Calculated properties

Calculations on LaTaO4 in #12 with DFT (PBEsol) yield a mean distance from the La site to its 6 nearest neighbours of 2.405 Å.